First-principles data

Ni3FeB2 (C2, No. 5) by MACE-MPA-0 (machine-learned potential) → ΔH_f -0.27 eV per atom
TiZrHf3Se10 (Cm, No. 8) by r2SCAN (remark: doubtful: it includes the strain energy of another functional's geometry) → ΔH_f -1.50 eV per atom
Mg2Pd4In3 (P-3m1), (11-20) surface, 6.8 Å film by r2SCAN → vacuum work function 4.24 eV
half-Heusler ZnLiAs, (110) surface, film 12.5 angstroms in thickness by r2SCAN → γ_surf 0.58 J/m^2
Ti3Ba2Se8 (C2/m, No. 12), (110) surface, film 6.6 angstroms in thickness by r2SCAN → E_vac − E_VBM 4.78 eV
Ta2MoGa2 (P4/mbm) by PBEsol+DMFT → theoretical band-gap energy 0.00 eV
Ni2HfSi2 (I4/mmm, No. 139), germanium substitutional on silicon, substitution level 1/18 by PET-OMat-S (machine-learned potential) → substitution energy E_sub 0.74 eV
InSrBa, slab cut parallel to the (110) plane, thickness ~14 Å, La replacing the outermost Ba atoms by PBEsol → average distance from each atom to its closest neighbor 3.369 Å, vertical distance between the top and bottom atoms 11.39 Å, substituent–host nearest-neighbor distance in the film 3.192 Å